[HSE06 + SOC] GaAs0.625Sb0.375/Hg0.3125Cd0.1875Mg0.5S0.3125Se0.6875 on Hg0.1875Cd0.8125S(110) (remark: this method failed a lab check: barrier for electrons): band offset CBM(Hg0.3125Cd0.1875Mg0.5S0.3125Se0.6875) − CBM(GaAs0.625Sb0.375) = -0.222 eV
[HSE06 + SOC] ZnxCd1−xSe (x = 0.5)/Zn0.25Cd0.125Mg0.625Se, coherently strained to (001)-oriented InP: band offset CBM(Zn0.25Cd0.125Mg0.625Se) − CBM(Zn0.5Cd0.5Se) = 0.592 eV, band offset VBM(Zn0.5Cd0.5Se) − VBM(Zn0.25Cd0.125Mg0.625Se) = 0.474 eV, computed band gap E_g of Zn0.5Cd0.5Se = 1.75 eV, computed band gap E_g of Zn0.25Cd0.125Mg0.625Se = 2.82 eV
[HSE06 + SOC] ZnxCd1−xSe (x = 0.1875)/CdxMg1−xS (x = 0.8125), coherently strained to (001)-oriented InP: band offset CBM(Cd0.8125Mg0.1875S) − CBM(Zn0.1875Cd0.8125Se) = 0.244 eV, band offset VBM(Zn0.1875Cd0.8125Se) − VBM(Cd0.8125Mg0.1875S) = 0.731 eV, computed band gap E_g of Zn0.1875Cd0.8125Se = 1.46 eV, computed band gap E_g of Cd0.8125Mg0.1875S = 2.43 eV
[a dielectric-dependent hybrid + SOC] β-(AlxGa1−x)2O3 (x = 0.125)/β-Al0.5In0.25Ga1.25O3, coherently strained to (001)-oriented β-Ga2O3: band offset CBM(β-Al0.5In0.25Ga1.25O3) − CBM(β-Al0.25Ga1.75O3) = 0.00322 eV, computed band gap E_g of β-Al0.25Ga1.75O3 = 5.23 eV, computed band gap E_g of β-Al0.5In0.25Ga1.25O3 = 5.16 eV
[a dielectric-dependent hybrid + SOC] PbZrxSn1−xO3 (x = 0.75)/LaScO3, coherently strained to (001)-oriented Ba0.5Sr0.5Zr0.5Sn0.5O3 (remark: this method failed a lab check: barrier for electrons): band offset CBM(LaScO3) − CBM(PbZr0.75Sn0.25O3) = 1.84 eV
[HSE06 + SOC] Zn0.875Cd0.125Te/Al0.8125Ga0.1875P0.25Sb0.75 on Al0.125Ga0.875Sb(110) (remark: this method failed a lab check: barrier for electrons): band offset CBM(Al0.8125Ga0.1875P0.25Sb0.75) − CBM(Zn0.875Cd0.125Te) = -0.204 eV
[HSE06 + SOC] CdSe/ZnTe, coherently strained to (001)-oriented GaSb: band offset CBM(ZnTe) − CBM(CdSe) = 1.35 eV, band offset VBM(CdSe) − VBM(ZnTe) = -0.780 eV, computed band gap E_g of CdSe = 1.39 eV, computed band gap E_g of ZnTe = 1.96 eV; vs lab value: the interface of ZnTe with CdSe: conduction band offset = 1.35 eV (ZnTe's edge is the higher, film), valence band offset = 0.7 eV (ZnTe's edge is the higher, derived from conduction offset and gaps)
[HSE06 + SOC] GaSb/AlSb, coherently strained to (110)-oriented GaSb: band offset CBM(AlSb) − CBM(GaSb) = 0.417 eV, band offset VBM(GaSb) − VBM(AlSb) = 0.422 eV, computed band gap E_g of GaSb = 0.593 eV, computed band gap E_g of AlSb = 1.43 eV; vs lab value: the interface of GaSb with AlSb: conduction band offset = 0.5 eV (in size, superlattice, photoemission), valence band offset = 0.4 eV (GaSb's edge is the higher, 300 K)
[HSE06 + SOC] ZnxCd1−xSe (x = 0.3125)/Cd0.4375Mg0.5625S0.9375Se0.0625, coherently strained to (001)-oriented Cd0.4375Mg0.5625S0.9375Se0.0625: band offset CBM(Cd0.4375Mg0.5625S0.9375Se0.0625) − CBM(Zn0.3125Cd0.6875Se) = 0.578 eV, band offset VBM(Zn0.3125Cd0.6875Se) − VBM(Cd0.4375Mg0.5625S0.9375Se0.0625) = 1.05 eV, computed band gap E_g of Zn0.3125Cd0.6875Se = 1.52 eV, computed band gap E_g of Cd0.4375Mg0.5625S0.9375Se0.0625 = 3.14 eV
[HSE06 + SOC] Si1−xGex (x = 0.3125)/Si1−xSnx (x = 0.0625), coherently strained to (110)-oriented Si0.6875Ge0.3125: band offset CBM(Si0.9375Sn0.0625) − CBM(Si0.6875Ge0.3125) = -0.131 eV, band offset VBM(Si0.6875Ge0.3125) − VBM(Si0.9375Sn0.0625) = 0.0736 eV, computed band gap E_g of Si0.6875Ge0.3125 = 1.02 eV, computed band gap E_g of Si0.9375Sn0.0625 = 0.964 eV
[a dielectric-dependent hybrid + SOC] β-Ga2O3/β-(InxGa1−x)2O3 (x = 0.125), coherently strained to (−201)-oriented β-In0.25Ga1.75O3: band offset CBM(β-In0.25Ga1.75O3) − CBM(β-Ga2O3) = 0.0110 eV, computed band gap E_g of β-Ga2O3 = 4.80 eV, computed band gap E_g of β-In0.25Ga1.75O3 = 4.76 eV
[HSE06 + SOC] Al0.375Ga0.625As0.125Sb0.875/AlAs1−xSbx (x = 0.8125), coherently strained to (001)-oriented Al0.125Ga0.875Sb: band offset CBM(AlAs0.1875Sb0.8125) − CBM(Al0.375Ga0.625As0.125Sb0.875) = 0.116 eV, band offset VBM(Al0.375Ga0.625As0.125Sb0.875) − VBM(AlAs0.1875Sb0.8125) = 0.336 eV, computed band gap E_g of Al0.375Ga0.625As0.125Sb0.875 = 0.979 eV, computed band gap E_g of AlAs0.1875Sb0.8125 = 1.43 eV